Relaxed structures from a DFT study of these cases:
- interstitial N in AuAl2 (Fm-3m)
- interstitial N next to a vacancy of Al in AuAl2 (Fm-3m)
- off-center N on Au's site in AuAl2 (Fm-3m)
- N at a vacancy of Au near Au on Al's site in AuAl2 (Fm-3m)

They can include metastable forms and reference structures, such as a clean host or a free molecule. Learned potentials proposed many of the starting structures, and made any amorphous part.

A periodic cell (Al128Au64N), relaxed in r2SCAN:
193
Lattice="0 12.0247 12.0247 12.0247 0 12.0247 12.0247 12.0247 0" pbc="T T T"
Au 0.102 0.073 0.042
Au 5.94 5.911 0.042
Au 9.026 9.011 0.017
Al 7.484 7.481 1.496
Al 10.556 10.553 1.496
N 3.44 2.573 1.632
Al 1.769 1.648 1.662
Al 4.364 4.244 1.662
Au 0.032 3.017 2.99
Au 2.995 5.981 2.99
Au 9.012 6.016 2.999
Au 12.021 9.025 2.999
Al 1.524 4.489 4.52
Al 4.526 4.5 4.541
Al 4.494 7.498 4.495
Al 7.503 7.524 4.506
Al 10.509 7.528 4.499
Al 7.514 10.523 4.49
Al 10.513 10.535 4.506
Al 10.539 13.543 4.495
Al 13.537 13.511 4.541
Al 4.548 1.465 4.625
Al 7.556 4.565 4.567
Al 13.472 10.481 4.567
Au 9.021 3.001 6.025
Au 6.003 6.028 6.026
Au 12.008 6.029 5.987
Au 3.003 9.01 6.005
Au 9.007 9.03 6.001
Au 15.036 9.016 6.025
Au 12.009 12.034 6.026
Au 9.027 15.034 6.005
Au 15.041 15.021 6.036
Au 12.036 18.026 6.02
Al 4.515 4.511 7.532
Al 7.503 4.51 7.525
Al 10.49 4.555 7.486
Al 1.505 7.513 7.522
Al 4.499 7.521 7.524
Al 7.503 7.538 7.51
Al 10.507 7.53 7.504
Al 13.482 7.547 7.486
Al 4.515 10.519 7.493
Al 7.506 10.532 7.512
Al 10.499 10.534 7.51
Al 13.527 10.534 7.525
Al 7.518 13.522 7.493
Al 10.516 13.538 7.524
Al 13.526 13.522 7.532
Al 16.55 13.511 7.547
Al 10.524 16.532 7.522
Al 13.533 16.529 7.53
Al 7.538 1.493 7.566
Al 16.544 10.499 7.566
Au 11.962 3.021 8.94
Au 15.016 6.075 8.94
Au 8.994 6.033 9.008
Au 6.001 9.033 9.019
Au 12.004 9.043 9.008
Au 9.004 12.036 9.019
Au 15.034 12.018 9.035
Au 12.025 15.029 9.028
Au 18.043 15.028 9.035
Au 9.018 18.028 9.04
Au 15.033 18.037 9.028
Au 12.034 21.044 9.04
Al 13.4 4.638 10.341
Al 4.501 13.536 10.439
Al 10.543 1.516 10.536
Al 7.516 4.518 10.524
Al 10.486 4.519 10.495
Al 4.512 7.519 10.523
Al 7.498 7.529 10.521
Al 16.521 7.495 10.536
Al 10.483 7.554 10.487
Al 13.518 7.551 10.495
Al 1.524 10.528 10.526
Al 4.496 10.536 10.515
Al 7.493 10.544 10.523
Al 10.508 10.539 10.521
Al 13.52 10.521 10.524
Al 16.541 10.51 10.536
Al 19.548 10.514 10.545
Al 7.501 13.541 10.515
Al 10.518 13.525 10.523
Al 13.528 13.528 10.528
Al 16.538 13.524 10.533
Al 19.552 13.521 10.536
Al 7.509 16.513 10.526
Al 10.525 16.528 10.533
Al 13.531 16.53 10.526
Al 16.534 16.534 10.528
Al 10.525 19.537 10.53
Al 13.534 19.536 10.533
Au 9.027 3.012 12.026
Au 6.014 6.013 12.026
Au 11.971 6.066 11.983
Au 3.01 9.021 12.029
Au 9.001 9.036 12.021
Au 15.025 9.01 12.026
Au 12.024 12.023 12.026
Au 18.041 12.021 12.031
Au 5.977 12.06 12.016
Au 9.016 15.027 12.029
Au 15.034 15.028 12.026
Au 12.029 18.033 12.029
Al 10.517 4.517 13.525
Al 13.441 4.596 13.476
Al 7.52 7.512 13.523
Al 10.502 7.535 13.529
Al 13.52 7.52 13.525
Al 16.519 7.492 13.53
Al 4.513 10.48 13.537
Al 7.502 10.535 13.524
Al 10.525 10.517 13.523
Al 13.524 10.518 13.528
Al 16.531 10.515 13.523
Al 19.545 10.517 13.531
Al 7.557 13.525 13.537
Al 10.526 13.519 13.53
Al 13.53 13.528 13.525
Al 16.534 13.528 13.53
Al 19.547 13.531 13.523
Al 22.569 13.543 13.53
Al 10.516 16.535 13.526
Al 13.529 16.532 13.528
Al 16.534 16.532 13.525
Al 19.544 16.537 13.528
Al 10.528 19.534 13.527
Al 13.527 19.546 13.526
Al 16.543 19.536 13.53
Al 7.488 16.502 13.554
Al 13.56 22.574 13.554
Al 4.729 13.308 13.814
Au 9.025 6.014 15.03
Au 6.033 9.006 15.035
Au 12.023 9.012 15.03
Au 18.028 9.011 15.017
Au 9.031 12.004 15.035
Au 15.029 12.019 15.027
Au 21.05 12.034 15.017
Au 12.022 15.029 15.026
Au 18.043 15.033 15.027
Au 15.033 18.04 15.026
Au 6.151 14.999 15.172
Au 15.063 23.911 15.172
Al 10.534 7.503 16.542
Al 13.53 7.501 16.527
Al 10.526 10.503 16.54
Al 13.53 10.511 16.525
Al 16.53 10.511 16.524
Al 10.532 13.524 16.531
Al 13.525 13.521 16.523
Al 16.533 13.528 16.516
Al 19.551 13.531 16.524
Al 10.521 16.529 16.522
Al 13.519 16.542 16.519
Al 16.541 16.537 16.523
Al 19.55 16.532 16.525
Al 22.56 16.532 16.527
Al 13.533 19.541 16.522
Al 16.538 19.53 16.531
Al 19.559 19.536 16.54
Al 7.538 10.499 16.554
Al 7.572 13.443 16.614
Al 16.619 22.49 16.614
Au 12.024 12.009 18.028
Au 18.039 12.023 18.012
Au 15.027 15.035 18.012
Au 18.052 18.038 18.028
Au 21.062 21.025 18.055
Au 18.079 24.007 18.115
Al 13.517 10.505 19.528
Al 10.505 13.492 19.524
Al 13.515 13.536 19.506
Al 16.535 13.527 19.506
Al 13.516 16.546 19.487
Al 16.525 16.547 19.506
Al 19.556 16.545 19.528
Al 16.57 19.557 19.524
Al 10.533 10.513 19.556
Al 19.549 19.529 19.556
Al 22.559 19.528 19.563
Al 19.574 22.512 19.594
Au 15.024 12.018 20.999
Au 18.044 15.038 20.999
Au 18.052 21.012 21.087
Au 21.075 24.035 21.087
Al 13.468 13.517 22.418
Al 16.545 16.594 22.418
Al 19.526 19.496 22.592
Al 22.591 22.561 22.592
Au 14.855 15.207 23.664

A periodic cell (Al128Au64N), relaxed in r2SCAN:
193
Lattice="0 12.0247 12.0247 12.0247 0 12.0247 12.0247 12.0247 0" pbc="T T T"
Au 5.933 5.987 0.079
Al 1.497 1.448 1.497
Al 7.512 7.522 1.518
Al 10.516 10.501 1.501
Al 4.412 4.354 1.601
N 3.006 4.352 3.006
Au 9.004 6.006 3.006
Au 9.022 12.02 3.006
Au 11.981 14.972 3.006
Al 1.601 4.354 4.412
Al 4.412 4.354 4.412
Al 4.516 1.448 4.516
Al 7.503 4.495 4.497
Al 7.512 7.522 4.494
Al 10.515 7.505 4.513
Al 10.516 10.501 4.512
Al 13.522 10.497 4.515
Al 7.538 10.55 4.542
Al 10.509 13.501 4.532
Al 13.521 13.473 4.516
Al 4.58 7.699 4.58
Au 0.079 5.987 5.933
Au 5.933 5.987 5.933
Au 9.012 3.014 6.017
Au 12.023 6.009 6.014
Au 9.009 8.999 6.018
Au 12.015 11.995 6.022
Au 6.027 12.053 6.027
Au 9.025 15.039 6.017
Au 15.031 14.972 6.056
Al 7.514 1.498 7.514
Al 4.497 4.495 7.503
Al 7.487 4.522 7.487
Al 10.52 4.511 7.517
Al 1.518 7.522 7.512
Al 4.494 7.522 7.512
Al 7.491 7.485 7.491
Al 10.52 7.507 7.517
Al 13.525 7.505 7.522
Al 7.517 10.515 7.517
Al 10.513 10.499 7.524
Al 13.525 10.501 7.521
Al 16.536 10.501 7.521
Al 4.542 10.55 7.538
Al 7.526 13.539 7.526
Al 10.523 13.522 7.514
Al 13.506 13.501 7.528
Al 16.556 13.501 7.528
Al 10.55 16.546 7.487
Al 13.541 16.519 7.503
Au 9.019 -0.002 9.019
Au 6.017 3.014 9.012
Au 12.02 3.014 9.025
Au 3.006 6.006 9.004
Au 9.019 6.004 9.019
Au 15.031 6.006 9.033
Au 6.018 8.999 9.009
Au 12.019 8.999 9.028
Au 3.006 12.02 9.022
Au 9.019 12.023 9.019
Au 15.031 12.02 9.015
Au 6.017 15.039 9.025
Au 12.02 15.039 9.012
Au 9.019 18.029 9.019
Au 12.019 21.024 9.009
Al 10.523 1.498 10.523
Al 7.517 4.511 10.52
Al 10.55 4.522 10.55
Al 13.541 4.495 10.534
Al 4.513 7.505 10.515
Al 7.517 7.507 10.52
Al 10.546 7.485 10.546
Al 13.543 7.522 10.525
Al 16.519 7.522 10.525
Al 1.501 10.501 10.516
Al 4.512 10.501 10.516
Al 7.524 10.499 10.513
Al 10.52 10.515 10.52
Al 19.542 10.515 10.52
Al 13.495 10.55 10.499
Al 16.567 10.55 10.499
Al 4.532 13.501 10.509
Al 7.514 13.522 10.523
Al 10.511 13.539 10.511
Al 13.53 13.541 10.513
Al 16.532 13.541 10.513
Al 19.551 13.539 10.511
Al 7.487 16.546 10.55
Al 10.52 16.536 10.52
Al 13.525 16.537 10.515
Al 16.537 16.537 10.515
Al 10.52 19.532 10.52
Al 13.525 19.53 10.515
Au 9.025 3.014 12.02
Au 6.014 6.009 12.023
Au 9.028 8.999 12.019
Au 15.031 9.105 11.979
Au 6.022 11.995 12.015
Au 12.01 12.053 12.01
Au 18.051 12.053 12.01
Au 3.006 14.972 11.981
Au 9.012 15.039 12.02
Au 15.031 15.039 12.018
Au 12.023 18.034 12.023
Au 9.009 21.024 12.019
Au 15.031 21.027 12.018
Au 12.015 24.02 12.015
Au 12.104 5.987 12.104
Al 10.534 4.495 13.541
Al 7.522 7.505 13.525
Al 10.525 7.522 13.543
Al 13.458 7.699 13.458
Al 16.604 7.699 13.458
Al 4.515 10.497 13.522
Al 7.521 10.501 13.525
Al 10.499 10.55 13.495
Al 13.521 10.581 13.521
Al 16.541 10.581 13.521
Al 19.563 10.55 13.495
Al 4.516 13.473 13.521
Al 7.528 13.501 13.506
Al 10.513 13.541 13.53
Al 13.521 13.55 13.521
Al 16.54 13.55 13.521
Al 19.549 13.541 13.53
Al 22.533 13.501 13.506
Al 7.503 16.519 13.541
Al 10.515 16.537 13.525
Al 13.529 16.536 13.529
Al 16.533 16.536 13.529
Al 19.547 16.537 13.525
Al 10.515 19.53 13.525
Al 13.527 19.533 13.527
Al 16.535 19.533 13.527
Al 13.522 22.522 13.522
Al 13.626 4.354 13.626
Au 9.033 6.006 15.031
Au 15.031 6.574 15.031
Au 11.979 9.105 15.031
Au 18.083 9.105 15.031
Au 9.015 12.02 15.031
Au 15.031 12.06 15.031
Au 6.056 14.972 15.031
Au 12.018 15.039 15.031
Au 18.043 15.039 15.031
Au 15.031 18.037 15.031
Au 12.018 21.027 15.031
Au 18.044 21.027 15.031
Au 15.031 24.019 15.031
Al 10.525 7.522 16.519
Al 7.521 10.501 16.536
Al 13.521 10.581 16.541
Al 16.541 10.581 16.541
Al 10.513 13.541 16.532
Al 13.521 13.55 16.54
Al 16.54 13.55 16.54
Al 19.549 13.541 16.532
Al 10.515 16.537 16.537
Al 13.529 16.536 16.533
Al 16.533 16.536 16.533
Al 19.547 16.537 16.537
Al 22.559 16.519 16.521
Al 13.527 19.533 16.535
Al 16.535 19.533 16.535
Al 19.547 19.53 16.537
Al 16.54 22.522 16.54
Al 13.458 7.699 16.604
Al 10.499 10.55 16.567
Al 7.528 13.501 16.556
Au 15.031 15.039 18.043
Au 18.039 18.034 18.039
Au 15.031 21.027 18.044
Au 21.053 21.024 18.043
Au 18.047 24.02 18.047
Au 15.031 9.105 18.083
Au 12.01 12.053 18.051
Al 10.52 10.515 19.542
Al 13.53 13.541 19.549
Al 16.532 13.541 19.549
Al 13.525 16.537 19.547
Al 16.537 16.537 19.547
Al 19.542 16.536 19.542
Al 16.537 19.53 19.547
Al 19.542 19.532 19.542
Al 22.571 19.509 19.516
Al 19.549 22.524 19.549
Al 13.495 10.55 19.563
Al 10.511 13.539 19.551
Au 18.043 21.024 21.053
Al 13.506 13.501 22.533
Al 22.538 22.524 22.538
Al 16.521 16.519 22.559
Al 19.516 19.509 22.571

A periodic cell (Al127Au64N), relaxed in r2SCAN:
192
Lattice="0 12.0247 12.0247 12.0247 0 12.0247 12.0247 12.0247 0" pbc="T T T"
Au 5.999 6 0.018
Au 9.031 9.031 0.018
Al 4.47 4.469 1.501
Al 7.514 7.517 1.504
Al 10.562 10.561 1.501
Au 6.002 3.001 3.006
Au 9.017 6.014 3.003
Au 12.03 9.029 3.006
Au 15.015 12.041 3.046
Au 12.143 14.913 3.513
Al 4.518 1.52 4.525
Al 4.501 4.49 4.514
Al 7.507 4.515 4.499
Al 4.475 7.487 4.467
Al 7.512 7.519 4.495
Al 10.516 7.523 4.499
Al 10.541 10.53 4.514
Al 13.51 10.513 4.525
Al 7.543 10.556 4.467
Al 1.584 4.531 4.689
Al 10.5 13.446 4.689
Al 13.638 13.418 4.744
Au 5.994 6.023 5.981
Au 9.008 9.037 5.981
Au 12.031 11.953 6.131
Au 9.004 15.025 6.073
Au 15.102 15.025 6.131
Au 12.031 18.052 6.073
Al 7.521 1.501 7.502
Al 7.503 4.514 7.48
Al 10.506 4.525 7.483
Al 1.529 7.528 7.533
Al 4.507 7.52 7.507
Al 7.493 7.538 7.478
Al 10.517 7.528 7.48
Al 13.53 7.51 7.502
Al 4.515 10.516 7.485
Al 7.511 10.524 7.507
Al 16.544 10.511 7.527
Al 7.503 13.502 7.533
Al 4.542 4.555 7.553
Al 10.476 10.489 7.553
Al 13.58 10.486 7.562
Al 10.522 13.517 7.58
Al 13.543 13.513 7.595
Al 16.569 13.476 7.562
Al 10.522 16.534 7.573
Al 13.538 16.534 7.58
Au 6.017 3.007 9.018
Au 3.017 6.031 9.045
Au 8.99 6.041 8.962
Au 0.006 9.019 9.017
Au 6.005 9.026 9.009
Au 12.024 9.014 9.018
Au 9 12.013 9.045
Au 6.012 15.025 9.017
Au 9.013 18.043 9.05
Au 15.054 12.002 9.062
Au 12.028 15.028 9.064
Al 10.498 4.533 10.426
Al 10.519 1.518 10.477
Al 13.513 4.512 10.477
Al 7.48 4.572 10.466
Al 4.515 7.533 10.53
Al 7.505 7.526 10.51
Al 13.578 7.542 10.48
Al 16.539 7.51 10.525
Al 10.459 7.551 10.466
Al 1.531 10.521 10.506
Al 4.507 10.524 10.512
Al 7.498 10.516 10.53
Al 10.519 10.521 10.538
Al 13.527 10.511 10.545
Al 16.552 10.503 10.543
Al 19.545 10.517 10.525
Al 4.51 13.5 10.506
Al 7.506 13.528 10.538
Al 10.513 13.517 10.546
Al 16.545 13.529 10.545
Al 19.514 13.478 10.48
Al 7.512 16.528 10.536
Al 13.538 16.543 10.546
Al 16.535 16.536 10.538
Al 10.528 19.543 10.536
Al 13.527 19.55 10.538
Al 13.539 13.516 10.551
Al 10.518 16.538 10.55
Au 8.923 3.02 11.914
Au 12.011 6.108 11.914
Au 6.013 6.027 12.033
Au 3.009 9.032 12.036
Au 9.004 9.018 12.033
Au 15.037 9.005 12.044
Au 5.999 12.022 12.036
Au 12.024 12.016 12.037
Au 18.051 12.018 12.044
Au 9.012 15.026 12.038
Au 15.04 15.032 12.037
Au 12.029 18.044 12.038
Al 13.33 4.275 13.346
Al 10.403 4.628 13.291
Al 22.78 13.726 13.346
N 11.709 3.322 13.472
Al 7.531 7.5 13.548
Al 10.528 7.525 13.52
Al 13.503 7.471 13.512
Al 16.499 7.473 13.546
Al 4.484 10.546 13.543
Al 7.507 10.522 13.536
Al 10.515 10.517 13.533
Al 13.532 10.51 13.536
Al 16.536 10.52 13.535
Al 19.583 10.557 13.546
Al 4.441 13.532 13.523
Al 7.493 13.523 13.535
Al 10.521 13.526 13.535
Al 13.53 13.526 13.534
Al 16.546 13.524 13.536
Al 19.585 13.553 13.512
Al 7.508 16.529 13.536
Al 10.522 16.534 13.532
Al 13.529 16.535 13.535
Al 16.539 16.541 13.533
Al 19.531 16.528 13.52
Al 10.526 19.547 13.536
Al 16.533 19.549 13.536
Al 13.532 19.562 13.535
Al 13.523 22.614 13.523
Au 14.93 5.912 15
Au 6.011 9.02 15.033
Au 12.024 9.006 15.027
Au 18.038 9.018 15.019
Au 9.016 12.022 15.029
Au 15.033 12.022 15.031
Au 21.144 12.126 15
Au 12.024 15.031 15.031
Au 18.05 15.031 15.027
Au 15.034 18.039 15.029
Au 21.098 17.983 15.033
Al 10.535 7.508 16.543
Al 13.509 7.501 16.531
Al 7.524 10.514 16.532
Al 10.52 10.515 16.527
Al 13.529 10.516 16.522
Al 16.537 10.519 16.524
Al 7.511 13.518 16.528
Al 10.521 13.525 16.526
Al 13.529 13.527 16.527
Al 16.54 13.527 16.522
Al 19.554 13.547 16.531
Al 10.521 16.535 16.523
Al 13.53 16.535 16.526
Al 16.541 16.536 16.527
Al 19.547 16.521 16.543
Al 13.537 19.544 16.528
Al 16.542 19.531 16.532
Al 19.56 19.52 16.517
Al 16.543 22.537 16.544
Al 22.512 16.568 16.679
Au 9.021 9.008 18.029
Au 15.031 9.006 18.011
Au 12.026 12.019 18.023
Au 18.049 12.024 18.011
Au 9.011 15.03 18.02
Au 15.037 15.029 18.023
Au 12.025 18.044 18.02
Au 18.048 18.035 18.029
Au 15.044 21.039 18.032
Au 18.041 24.036 18.032
Al 10.529 10.513 19.521
Al 13.53 10.514 19.521
Al 10.516 13.52 19.515
Al 13.53 13.525 19.53
Al 16.542 13.526 19.521
Al 13.536 16.539 19.515
Al 16.543 16.527 19.521
Al 16.551 19.539 19.536
Al 19.546 19.534 19.541
Al 19.541 22.529 19.536
Al 19.535 16.552 19.563
Al 22.529 19.546 19.563
Au 9.024 12.009 21.025
Au 15.036 12.02 21.013
Au 12.018 15.038 20.997
Au 15.047 18.032 21.025
Au 18.046 21.034 21.053
Al 13.52 13.536 22.546
Al 16.557 16.552 22.517
Al 22.528 22.524 22.517
Al 19.538 19.542 22.568
Au 12.023 11.996 23.98
Au 15.06 15.033 23.98

A periodic cell (Al128Au63N), relaxed in r2SCAN:
192
Lattice="0 12.0247 12.0247 12.0247 0 12.0247 12.0247 12.0247 0" pbc="T T T"
Al 1.363 1.562 1.363
Al 10.577 10.462 1.448
Al 4.516 4.524 1.505
Al 7.518 7.513 1.517
Au 2.893 0.014 2.893
Au 6.003 2.995 3.007
Au 9.009 5.993 3.016
Au 6.023 9.034 3.011
Al 4.469 1.475 4.469
Al 1.505 4.524 4.516
Al 4.507 4.508 4.507
Al 7.509 4.496 4.515
Al 4.516 7.53 4.516
Al 7.514 7.518 4.511
Al 10.508 7.513 4.507
Al 10.531 10.516 4.498
Al 13.518 10.516 4.498
Al 7.551 10.559 4.473
Al 10.536 13.535 4.495
Al 13.513 13.535 4.495
Au 6.012 0.005 6.012
Au 3.007 2.995 6.003
Au 9.018 2.995 6.022
Au 6.012 6.008 6.012
Au 12.025 6.026 6.002
Au 3.011 9.034 6.023
Au 9.014 9.034 6.001
Au 15.035 9.034 6.001
Au 12.025 12.022 5.996
Au 9.018 15.02 6.003
Al 4.515 4.496 7.509
Al 7.518 4.508 7.518
Al 10.52 4.524 7.508
Al 1.517 7.513 7.518
Al 4.511 7.518 7.514
Al 7.509 7.53 7.509
Al 10.518 7.528 7.508
Al 13.532 7.528 7.508
Al 7.512 10.526 7.512
Al 10.52 10.526 7.508
Al 13.529 10.526 7.508
Al 16.538 10.526 7.512
Al 7.512 13.525 7.512
Al 10.521 13.52 7.507
Al 13.529 13.52 7.507
Al 16.537 13.525 7.512
Al 10.522 16.524 7.507
Al 13.527 16.524 7.507
Al 7.555 1.475 7.555
Al 4.473 10.559 7.551
Au 6.022 2.995 9.018
Au 12.025 3.029 9.008
Au 3.016 5.993 9.009
Au 9.013 6.026 9.013
Au 15.036 6.026 9.013
Au 6.001 9.034 9.014
Au 12.025 9.024 9.014
Au 18.048 9.034 9.014
Au 9.017 12.023 9.017
Au 15.033 12.023 9.017
Au 6.003 15.02 9.018
Au 12.025 15.022 9.012
Au 9.009 18.017 9.009
Au 12.025 21.013 9.027
Au 9.132 0.014 9.132
Al 7.508 4.524 10.52
Al 10.519 4.531 10.519
Al 13.531 4.531 10.519
Al 4.507 7.513 10.508
Al 7.508 7.528 10.518
Al 10.519 7.524 10.519
Al 13.53 7.524 10.519
Al 16.542 7.528 10.518
Al 4.498 10.516 10.531
Al 7.508 10.526 10.52
Al 10.52 10.524 10.52
Al 13.529 10.524 10.52
Al 16.541 10.526 10.52
Al 19.552 10.516 10.531
Al 4.495 13.535 10.536
Al 7.507 13.52 10.521
Al 10.522 13.523 10.522
Al 13.527 13.523 10.522
Al 16.542 13.52 10.521
Al 19.555 13.535 10.536
Al 7.507 16.524 10.522
Al 10.516 16.515 10.516
Al 13.533 16.515 10.516
Al 16.542 16.524 10.522
Al 10.517 19.494 10.517
Al 13.532 19.494 10.517
Al 1.448 10.462 10.577
Al 10.662 1.562 10.662
N 12.025 1.25 12.025
Au 9.008 3.029 12.025
Au 15.042 3.029 12.025
Au 6.002 6.026 12.025
Au 12.025 6.023 12.025
Au 18.047 6.026 12.025
Au 9.014 9.024 12.025
Au 15.036 9.024 12.025
Au 5.996 12.022 12.025
Au 12.025 12.021 12.025
Au 18.053 12.022 12.025
Au 9.012 15.022 12.025
Au 15.038 15.022 12.025
Au 12.025 18.004 12.025
Au 9.027 21.013 12.025
Au 15.022 21.013 12.025
Al 22.686 13.587 13.388
Al 10.519 4.531 13.531
Al 13.531 4.531 13.531
Al 7.508 7.528 13.532
Al 10.519 7.524 13.53
Al 13.53 7.524 13.53
Al 16.542 7.528 13.532
Al 4.498 10.516 13.518
Al 7.508 10.526 13.529
Al 10.52 10.524 13.529
Al 13.529 10.524 13.529
Al 16.541 10.526 13.529
Al 19.552 10.516 13.518
Al 4.495 13.535 13.513
Al 7.507 13.52 13.529
Al 10.522 13.523 13.527
Al 13.527 13.523 13.527
Al 16.542 13.52 13.529
Al 19.555 13.535 13.513
Al 7.507 16.524 13.527
Al 10.516 16.515 13.533
Al 13.533 16.515 13.533
Al 16.542 16.524 13.527
Al 19.533 16.548 13.53
Al 10.517 19.494 13.532
Al 13.532 19.494 13.532
Al 16.532 19.537 13.542
Al 13.472 22.486 13.472
Au 21.156 12.038 14.918
Au 12.025 3.029 15.042
Au 9.013 6.026 15.036
Au 15.036 6.026 15.036
Au 6.001 9.034 15.035
Au 12.025 9.024 15.036
Au 9.017 12.023 15.033
Au 15.033 12.023 15.033
Au 12.025 15.022 15.038
Au 18.046 15.02 15.032
Au 15.041 18.017 15.041
Au 12.025 21.013 15.022
Al 10.518 7.528 16.542
Al 13.532 7.528 16.542
Al 7.512 10.526 16.538
Al 10.52 10.526 16.541
Al 13.529 10.526 16.541
Al 16.538 10.526 16.538
Al 7.512 13.525 16.537
Al 10.521 13.52 16.542
Al 13.529 13.52 16.542
Al 16.537 13.525 16.537
Al 19.58 13.499 16.494
Al 10.522 16.524 16.542
Al 13.527 16.524 16.542
Al 16.54 16.521 16.54
Al 19.542 16.533 16.532
Al 22.545 16.548 16.541
Al 13.542 19.537 16.532
Al 16.536 19.543 16.536
Al 19.533 19.555 16.541
Al 16.498 22.584 16.498
Au 12.025 6.026 18.047
Au 9.014 9.034 18.048
Au 18.037 12.03 18.037
Au 15.032 15.02 18.046
Au 18.037 18.033 18.037
Au 12.025 12.022 18.053
Al 13.53 16.548 19.533
Al 16.532 16.533 19.542
Al 19.534 16.521 19.534
Al 19.539 19.543 19.539
Al 22.532 19.537 19.542
Al 16.541 19.555 19.533
Al 10.531 10.516 19.552
Al 13.518 10.516 19.552
Al 10.536 13.535 19.555
Al 13.513 13.535 19.555
Al 16.494 13.499 19.58
Al 19.576 22.584 19.576
Au 14.918 12.038 21.156
Al 16.541 16.548 22.545
Al 19.542 19.537 22.532
Al 22.602 22.486 22.602
Al 13.388 13.587 22.686
